* α-quartz SiO2 [P3221], interstitial Ar: DD-RSH-CAM d_min(Ar–O), q = 0 2.57 angstrom